When a sheet of Sn2SSe3 is calculated with HSE06, the computed smallest direct gap is 1.708 eV.